non-crystalline SiO<sub>2</sub> with 4.1 surface OH groups per square nanometer, dichlorodimethylsilane adsorbed, in-plane cell area 1.45 nm² by transition-state theory on HSE06-D3(BJ)//r²SCAN+rVV10 (remark: not checked against measurements; one patch of a glass that a learned potential made; the slab has a lower form) → Arrhenius desorption activation energy of the intact molecule at 250 °C 0.82 eV, lg(k<sub>des</sub>/s⁻¹), molecular desorption, T = 150 °C 6.5, lg(k<sub>des</sub>/s⁻¹), molecular desorption, T = 250 °C 8.4, lg(k<sub>des</sub>/s⁻¹), molecular desorption, T = 350 °C 9.6, lg(k<sub>des</sub>/s⁻¹), molecular desorption, T = 450 °C 10.5